Computed values

According to DFT (r2SCAN), tetragonal PbNi2Sn2O7 (I4/mmm) (constrained to the BaNi2Sn2O7 lattice) has a lowest optical phonon frequency at Γ (imaginary shown as negative) of -73.92 1/cm.

At the hybrid DFT (HSE06) level, rhombohedral CoPtF6 (R-3) ((10-10) in-plane biaxial strain of +0.8%) shows a lowest optical phonon frequency at Γ (imaginary shown as negative) of 121.0 1/cm.

According to DFT (PBEsol), hexagonal Zr3CN2 (P-62m) has a lowest optical phonon frequency at Γ (imaginary shown as negative) of 82.63 1/cm, a phonon resistivity ρ_ph perpendicular to c at room temperature of 101.6 uOhm cm, a phonon-limited resistivity along the c axis at room temperature of 45.66 uOhm cm, an electron-phonon coupling constant λ of 1.116 and a 300 K electron mean free path of 1.657 nm.

At the N12 level, trigonal LiTlS (P3m1) shows a lowest optical phonon frequency at Γ (imaginary shown as negative) of 94.60 1/cm, a one-third of the trace of the high-frequency dielectric tensor of 6.661, a long-wavelength index of refraction (isotropic average) of 2.581 and a n_e − n_o of 0.071.

At the DFT (LDA) level, cubic Hf2MnPd (Fm-3m) shows a lowest optical phonon frequency at Γ (imaginary shown as negative) of 157.8 1/cm.

As measured, unstrained HfO2 (monoclinic, P21/c) has a thermal conductivity of 1.14 W/(m K). As measured, unstrained HfO2 (phase not stated) has a thermal conductivity of 1.73 W/(m K) (ceramic, density 9.0 g/cm3). At the DFT (r2SCAN) level, t-hafnium oxide ((110) in-plane biaxial strain of -3%) shows a lowest optical phonon frequency at Γ (imaginary shown as negative) of 108.5 1/cm, a Tr(κ_L)/3 at room temperature of 7.670 W/m-K, a phonon thermal conductivity κ_ph in the plane normal to c at room temperature of 8.343 W/m-K, a κ_L,c(300 K) of 6.322 W/m-K and an orientation-averaged phonon thermal conductivity at room temperature for isotopically pure material of 7.680 W/m-K.

At the HISS level, VRh (Cmmm) (+1.5% biaxial strain in the (100) plane) shows a lowest optical phonon frequency at Γ (imaginary shown as negative) of 154.1 1/cm.

According to DFT (PBEsol), tetragonal SrZrNi2 (P4/mmm) has a lowest optical phonon frequency at Γ (imaginary shown as negative) of 63.27 1/cm.

At the PET-MAD-S 1.6 (machine-learned potential) level, monoclinic Sn2Pb3Se6 (C2) (constrained to the Sn2Ge3Se6 lattice) shows a lowest optical phonon frequency at Γ (imaginary shown as negative) of 43.13 1/cm.

According to DFT (PBEsol), monoclinic AgVF6 (C2/m) (-1% [010] uniaxial strain) has a lowest optical phonon frequency at Γ (imaginary shown as negative) of -35.43 1/cm.

According to hybrid DFT (HSE06), hexagonal ZrPt3Si2 (P6/mmm) has a lowest optical phonon frequency at Γ (imaginary shown as negative) of -78.44 1/cm.

At the DFT (PBEsol) level, orthorhombic Y2Cu2Sn (Cmmm) shows a lowest optical phonon frequency at Γ (imaginary shown as negative) of 86.17 1/cm, an electron-phonon coupling constant λ of 0.538 and a 300 K electron mean free path of 4.116 nm.